Computed values

Sr2BiAlS5 (Cmc21, no. 36)
functional: r2SCAN
largest shear thickness coupling k2: 1.8 %
largest clamped film e31f: 0.32 C/m²
largest harvesting figure: 0.49 GPa

LiBa2AlS4 (P21/m, no. 11), mobile electrons
functional: HSE06 + SOC
highest power factor over relaxation time (300 K): 3.2 ×10¹⁰ W/(m K² s)
highest power factor over relaxation time (600 K): 9.0 ×10¹⁰ W/(m K² s)
highest power factor over relaxation time (900 K): 16 ×10¹⁰ W/(m K² s)

Pb2CdO2Cl2 (C2/m, no. 12), mobile electrons
functional: r²SCAN + SOC
Seebeck coefficient at 900 K (doping 1e+18 per cm³): -627 μV/K
Seebeck coefficient at 900 K (doping 1e+19 per cm³): -429 μV/K
Seebeck coefficient at 900 K (doping 1e+20 per cm³): -235 μV/K
Seebeck coefficient at 900 K (doping 1e+21 per cm³): -75 μV/K

RuGe4P4 (P1, no. 1)
functional: HSE06
electronic permittivity: 13.8
refractive index: 3.72
birefringence: 0.126
reflectance below the gap: 0.332
electronic polarisability: 31.6 Å³ per formula unit

CoP2O6 (C2/c, no. 15)
functional: r²SCAN+U
isochoric specific heat at 298 K: 0.656 J/(g K)

Ga3AlP4 (P-43m, no. 215), 600 K
functional: r2SCAN
frequency below which heat is carried (50%): 63 cm-1
frequency below which heat is carried (90%): 118 cm-1

AgIn5S8 (P-42m)
functional: r²SCAN and r²SCAN+rVV10
highest polar longitudinal frequency: 358 cm-1

CuHg2InS4 (Pmn21, no. 31), mobile electrons
functional: r²SCAN + SOC
remark: The undoped crystal's own electrons and holes change the coefficient by 10 μV/K or more up to 10¹⁸ per cm³ at 300 K, up to 10¹⁹ at 600 K and up to 10¹⁹ at 900 K, and the second set's often at heavier doping and lower temperature too. Those values hang on the gap, and on giving electrons and holes the same relaxation time. r2SCAN usually makes a gap too narrow. HSE06 gives these bands a gap of 0.73 eV
Seebeck coefficient at 600 K (doping 1e+18 per cm³): -83 μV/K
Seebeck coefficient at 600 K (doping 1e+19 per cm³): -87 μV/K